Simulation summary

We ran DFT-PBEsol on Ni<sub>2</sub>Au<sub>2</sub>TeO<sub>6</sub> (space group C2/m, monoclinic) (remark: not the ground state) and found that its mean distance from the Au site to its 4 nearest neighbours is 2.530 Å.